Calculated properties

At the r²SCAN level, K2PbSnAs2 (space group No. 156) shows a ΔEf of -0.49 eV per atom.
At the mBEEF level, Co5Si (space group No. 123) (remark: doubtful: it includes the strain energy of another functional's geometry) shows a ΔEf of -0.19 eV per atom.
At the HSE level, Sc2Rh4Zn2B (space group No. 139) shows a ΔEf of -0.90 eV per atom.
According to HSE, Fe2AlSi (space group No. 123) (remark: doubtful: it includes the strain energy of another functional's geometry) has a ΔEf of 0.04 eV per atom.
At the DFT-LDA level, Sc2Ni2BiSb (space group No. 160) (remark: doubtful: it includes the strain energy of another functional's geometry) shows a ΔEf of -0.81 eV per atom.
According to r2SCAN+SOC, BaIrAl2In2 (space group No. 26) (remark: doubtful: it includes the strain energy of another functional's geometry) has a ΔEf of -0.47 eV per atom.
At the DFT-LDA level, SrMg2InGe (space group I4mm) (remark: doubtful: it includes the strain energy of another functional's geometry) shows a ΔEf of -0.44 eV per atom.
At the SevenNet-l3i5 (machine-learned potential) level, TiIrSi (space group No. 62) shows a ΔEf of -1.02 eV per atom.
At the r²SCAN level, La3PdZn (space group No. 12) shows a ΔEf of -0.45 eV per atom.
At the HSE level, Ti3CrRu4 (space group No. 123) (remark: doubtful: it includes the strain energy of another functional's geometry) shows a ΔEf of -0.69 eV per atom.
At the vdW-DF level, Ca5Zn4Ga (space group No. 123) (remark: doubtful: it includes the strain energy of another functional's geometry) shows a ΔEf of -0.34 eV per atom.
At the GAM level, CuNi2Au3Ag3In6 (space group No. 146) (remark: doubtful: it includes the strain energy of another functional's geometry) shows a ΔEf of 0.08 eV per atom.
According to HSE, Ni2PtAuBi6 (space group No. 6) has a ΔEf of -0.10 eV per atom.
According to PBEsol+D3(BJ), Ba2CaLaTe4 (space group P2/m) (remark: doubtful: it includes the strain energy of another functional's geometry) has a ΔEf of -1.64 eV per atom.
According to SevenNet-l3i5 (machine-learned potential), In3AlSb4 (space group No. 160) has a ΔEf of -0.12 eV per atom.
At the HSE level, Hf4NbMoC2N4 (space group No. 1) shows a ΔEf of -1.15 eV per atom.